Calculated properties

Compound	Method	Remark	Result
gas-phase dissociative ionization e⁻ + Al(MeCp)Me2 → AlMe2 + MeCp⁺ + 2 e⁻	CCSD(T)//ωB97X-D3(BJ)	not checked against measurements; a ground state's spin is unsure	Eth (thermochemical, 0 K) 11.47 eV
one Se atom on an unsupported monolayer of h-BN perforated by a six-atom, one-ring pore with 6 singly H-capped rim atoms	r²SCAN+rVV10	not checked against measurements	further energy gain over its best ordinary site (at a site where it displaces an atom of the sheet, at coarser settings) 1.83 eV